Simulation summary

| Compound | Symmetry | System | Functional | Remark | Result |
|---|---|---|---|---|---|
| polar orthorhombic Hf0.5Zr0.5O2 (space group Pca2_1) with 3.12% of the cations replaced by Y and 3.12% by P | - | stress-free, one quasi-random Hf15Zr15YPO64 cell, single domain, axis 1 the long one and 3 along the polarization as counted from fluorite | r²SCAN+rVV10 | not checked against measurements | stiffness tensor element c44 86 GPa; stiffness tensor element c55 81 GPa; stiffness tensor element c66 118 GPa |
| the reaction RhF6* → RhF5* + F* on Rh(111) precovered with 15.9 Zn per nm² | - | 1.01 nm² cell | optB88-vdW//rev-vdW-DF2 | the same calculation in rev-vdW-DF2 missed its lab check on clean surfaces' barriers; it binds differently on the clean surface; further bonds break past the saddle | difference in gas-referenced transition-state energy between the covered and clean surfaces (covered − clean) -1.28 eV |
| interstitial C near the interface of Al2O3 on 4H-SiC(0001) | - | 3.6 Å into the 4H-SiC from interface 2, the C face, (000-1), of 4H-SiC against Al2O3, bonded to 1 C + 3 Si at charge +2, bonded to 1 C + 3 Si at charge -2, Fermi level at the VBM of 4H-SiC, against graphite | DFT (r2SCAN) | one site in one model; not converged with the cell's size; not checked against measurements | ΔE_f, charge state 0 3.54 eV |
| amorphous Ga-Zn-O with Ga:Zn = 1:1 | - | O atom (bonded to 1 Ga and 2 Zn at 1.82 to 1.96 Å), defect-free, quenched sample 3 | r²SCAN with semicore states | such values missed their lab check; a learned potential made the glass | ¹⁷O C_Q 4.88 MHz |
| amorphous oxide with a metal composition of In:Ga:Zn = 1:1:2 | - | O atom (bonded to 1 In and 3 Zn at 1.94 to 2.15 Å), defect-free, quenched sample 8 | LAK on r²SCAN geometries | such values missed their lab check; a learned potential made the glass | ¹⁷O C_Q 2.95 MHz |
| amorphous In-Zn-O with In:Zn = 1:5 | - | Zn atom (bonded to 5 O; 3.92 Å from the defect) at an O vacancy holding two H (charge 0; as two H on metals; the missing O was bonded to 2 In and 2 Zn; nearest metals Zn at 1.9 Å, In at 2.2 Å, In at 2.5 Å, Zn at 2.7 Å and Zn at 3.6 Å) | DFT (r2SCAN) | not checked against measurements; a learned potential made the glass; with the core hole its sign may differ | initial-state Zn 1s binding energy relative to the average for zinc in the defect-free film -0.29 eV; Zn 1s binding energy shift without final-state effects, relative to the same atom in the absence of the defect -0.02 eV |
| amorphous In-Zn-O with In:Zn = 5:1 | - | In atom (bonded to 5 O at 2.14 to 2.29 Å), defect-free, quenched sample 4 | LAK on r²SCAN geometries | such values missed their lab check, which had only other elements; a learned potential made the glass | C_Q (e²qQ/h) of ¹¹⁵In 135 MHz |
| hydroxylated α-Al2O3(0001) (15.3 bridging OH/nm²) | - | band of the torsion of CH3 bonded to Si (mixed with the skeletal bend at OH bonded to two Al; 3 modes per cell) at the reacting site before the step O-SiMe3* + ZnEt2 → O-ZnEt* + SiMe3Et (earlier: SiMe3(NMe2) binds at O-H and loses NMe2 as HNMe2), 1.4 nm² cell | DFT-PBEsol | not checked against measurements; less sure, as it couples to atoms that were held | absolute IR intensity A per cell (E-field perpendicular to the surface) 3.8 km/mol |
| intermetallic Pd2Al3 | P-3m1, no. 164 | D513 structure, in tension along [2-1-10], other stresses relaxed | DFT (r2SCAN) | past the first instability in r2SCAN | transverse strain ε_⊥ orthogonal to [01-10] and the load under an applied tensile strain of 15% -2.3 %; transverse strain ε_⊥ orthogonal to [01-10] and the load under an applied tensile strain of 17.5% -2.6 %; transverse strain ε_⊥ orthogonal to [01-10] and the load under an applied tensile strain of 20% -2.9 %; transverse strain ε_⊥ orthogonal to [01-10] and the load under an applied tensile strain of 22.5% -3.3 %; transverse strain ε_⊥ orthogonal to [01-10] and the load under an applied tensile strain of 25% -3.5 %; transverse strain ε_⊥ orthogonal to [01-10] and the load under an applied tensile strain of 27.5% -3.9 % |
| Sc at the [1-10] Σ19 (116) symmetric tilt grain boundary in bcc Mo | - | substituting for Mo 1.1 Å from the boundary plane, one solute atom per 0.61 nm² | DFT (r2SCAN) | this method missed its lab check | energy change on moving the solute from a substitutional site in bulk Mo to the segregation site -1.09 eV |
| As-doped ZnTe (F-43m, 2.8×10²⁰ cm⁻³, 1.56% of Te sites substituted) | - | periodic array of neutral dopants, at the undoped r2SCAN+rVV10 lattice, no spin-orbit coupling | TASK on r²SCAN geometries | not checked against measurements | relative band velocity at E_F (doped/undoped, with the dopant-array band-folding correction) 0.95; spectral weight of the unfolded band at the Fermi surface 91 %; As character of the band at the Fermi surface 4.0 %; projected weight of the undoped band on the atom to be replaced, at the Fermi surface 1.3 % |
| P-4m2 Si3Ge with 7.5×10²⁰ Tl atoms/cm³ occupying 2.08% of the Si positions | - | ordered alloy, periodic array of neutral dopants, site beside 2 Si and 2 Ge, at the undoped r2SCAN lattice, site symmetry mm2, no spin-orbit coupling | HSE06 on r²SCAN geometries | not checked against measurements | calculated host E_g without dopants 0.908 eV |
| Ru monomer on Ir(110) | - | - | r²SCAN+rVV10 | this method missed its lab check on barriers; functionals disagree on its spin; the slab's magnetism may be an artefact | energy barrier for the exchange mechanism with a surface atom 1.128 eV |
| β-Ga2O3 | C2/m, no. 12 | vanadium incorporated on the gallium sublattice, charge 0, spin 1, on the Ga site with 6 O at a mean 2.00 Å, about Cs symmetry, nucleus: V with 6 O at 1.95 to 2.09 Å, part of the defect and with the most spin | DD-PBE0 on HSE06 geometries | not checked against measurements | ⁵¹V quadrupolar coupling constant 8.01 MHz |
| amorphous oxide with a metal composition of In:Ga:Zn = 3:2:1 | - | O atom (bonded to 1 In, 2 Ga and 1 Zn; 3.16 Å from the defect) at interstitial H (charge -1; as H on metal; nearest metals In at 1.8 Å, In at 2.2 Å, Zn at 2.8 Å, In at 3.2 Å and Ga at 3.4 Å) | HSE06 on r²SCAN geometries | such values missed their lab check; a learned potential made the glass; usually not the lowest form at this charge | ¹⁷O C_Q -3.70 MHz |
| intermetallic NbAl3 | I4/mmm, no. 139 | lanthanum incorporated on the niobium sublattice | PBEsol on r²SCAN geometries | not checked against measurements | solution energy of La relative to bulk La and bulk Nb 2.69 eV |